According to PBEsol on r2SCAN geometries, vacancy-mediated germanium diffusion in cubic AlSc (space group Pm-3m, #221) (on Al's site, paired with a vacancy of Al) (remark: the same calculation in r2SCAN missed its lab check; the whole cell distorts, so it may depend on the cell's size; an upper bound) has an activation energy of diffusion at a fixed vacancy concentration of 2.35 eV.

According to PBEsol on r2SCAN geometries, vacancy-mediated lithium diffusion in hexagonal Ti3SiC2 (space group P63/mmc, #194) (on Si's site, paired with a vacancy of Si) (remark: the same calculation in r2SCAN missed its lab check) has an activation energy of diffusion at a fixed vacancy concentration of 0.91 eV.

At the PBEsol on r2SCAN geometries level, Ge migration by the vacancy mechanism in RhAl (space group Pm-3m) (on Rh's site, paired with a vacancy of Rh) (remark: the same calculation in r2SCAN missed its lab check; an upper bound) shows an activation energy of diffusion at a fixed vacancy concentration of 3.26 eV.